At the r²SCAN+rVV10 level, InMo3Te3 [P63/m] shows a C11 of 49.9 GPa, a C12 of 21.2 GPa, a C13 of 26.6 GPa, a C33 of 199 GPa and a C44 of 28.5 GPa.
According to r²SCAN, Y₄Al₄O₁₁ [P1] has a C24 of 2.8 GPa, a C25 of -0.1 GPa, a C26 of 13.4 GPa, a C34 of 2.9 GPa, a C35 of -1.2 GPa and a C36 of 6.5 GPa.
According to r²SCAN, Cu₂CdSiSe₃S [Cm] has a C46 of -0.6 GPa.
At the r²SCAN level, YPt₂Si [Cmcm] shows a C11 of 224 GPa, a C12 of 135 GPa, a C13 of 138 GPa, a C22 of 241 GPa, a C23 of 71.8 GPa and a C33 of 358 GPa.
At the r²SCAN level, La₅Ti₂O₁₂ [C2/m] shows a C11 of 227 GPa, a C12 of 106 GPa, a C13 of 104 GPa, a C22 of 213 GPa, a C23 of 88.5 GPa and a C33 of 197 GPa.
According to r²SCAN+U, Cr₂Ti₂O₇ [C2/m] has a C11 of 323 GPa, a C12 of 112 GPa, a C13 of 113 GPa, a C22 of 206 GPa, a C23 of 120 GPa and a C33 of 237 GPa.
At the r²SCAN level, LaBN₂ [P-1] shows a C45 of 16.4 GPa, a C46 of -1.5 GPa and a C56 of -0.5 GPa.
According to r²SCAN, Ba₂IrO₆ [P6₃mc] has a C11 of 129 GPa, a C12 of 59.1 GPa, a C13 of 50.8 GPa, a C33 of 107 GPa and a C44 of 29.4 GPa.
At the r²SCAN level, Rb₂Zn(N₃)₄ [Pca2₁] shows a C11 of 26.9 GPa, a C12 of 12.0 GPa, a C13 of 9.3 GPa, a C22 of 30.8 GPa, a C23 of 15.8 GPa and a C33 of 18.3 GPa.
According to r²SCAN, Ni₂PtGe [I4/mcm] has a C11 of 319 GPa, a C12 of 155 GPa, a C13 of 168 GPa, a C33 of 264 GPa, a C44 of 98.5 GPa and a C66 of 42.4 GPa.
According to r²SCAN, Nb₃MoCo₂ [Fmm2] has a C44 of 87.3 GPa, a C55 of 78.0 GPa and a C66 of 81.3 GPa.
According to r²SCAN, EuAu₅ [P6/mmm] has a C11 of 148 GPa, a C12 of 80.5 GPa, a C13 of 86.9 GPa, a C33 of 179 GPa and a C44 of 19.0 GPa.
According to r²SCAN, Ag₂Zn₄Ga [C2/m] has a C11 of 181 GPa, a C12 of 54.6 GPa, a C13 of 49.9 GPa, a C22 of 138 GPa, a C23 of 64.7 GPa and a C33 of 148 GPa.
According to r²SCAN, hollandite-type KIr₄O₈ [C2/m] has a C46 of 1.4 GPa.
At the r²SCAN level, Li4Ca3Si2N6 [C2/m] shows a C11 of 197 GPa, a C12 of 74.8 GPa, a C13 of 60.9 GPa, a C22 of 189 GPa, a C23 of 47.7 GPa and a C33 of 215 GPa.
According to r²SCAN, Ga₂SeO₆ [P4₂/mnm] has a C11 of 278 GPa, a C12 of 174 GPa, a C13 of 148 GPa, a C33 of 490 GPa, a C44 of 117 GPa and a C66 of 198 GPa.
At the r²SCAN+rVV10 level, InSnF₃ [Cmcm] shows a C44 of 1.6 GPa, a C55 of 18.8 GPa and a C66 of 12.4 GPa.
According to r²SCAN+rVV10, C₈H₈N₂O₃ [P-1] has a C44 of 12.0 GPa, a C55 of 11.2 GPa, a C66 of 9.9 GPa, a C14 of 0.5 GPa, a C15 of 6.3 GPa and a C16 of -3.1 GPa.
According to r²SCAN, Cs2V2O6·H2O [Pbcm] has a C44 of 7.8 GPa, a C55 of 8.8 GPa and a C66 of 13.9 GPa.
At the r²SCAN+rVV10 level, CuS₂O₅ [C2/c] shows a C11 of 38.7 GPa, a C12 of 8.5 GPa, a C13 of 12.0 GPa, a C22 of 37.6 GPa, a C23 of 30.8 GPa and a C33 of 42.8 GPa.
At the r²SCAN level, cuprous oxide [Cmcm] (remark: elastically unstable) shows a C11 of 292 GPa, a C12 of 55.4 GPa, a C13 of 54.4 GPa, a C22 of 68.5 GPa, a C23 of 57.8 GPa and a C33 of 69.5 GPa.
At the r²SCAN level, Mg₂Cu₂Ga₃ [C2/m] shows a C11 of 138 GPa, a C12 of 35.0 GPa, a C13 of 49.5 GPa, a C22 of 159 GPa, a C23 of 69.8 GPa and a C33 of 148 GPa.
At the r²SCAN level, Sc₃Pd₂Al₄ [C2/m] shows a C46 of -7.7 GPa.
At the r²SCAN level, Fe₁₃Ge₂ [P-1] shows a C11 of 274 GPa, a C12 of 110 GPa, a C13 of 103 GPa, a C22 of 245 GPa, a C23 of 129 GPa and a C33 of 236 GPa.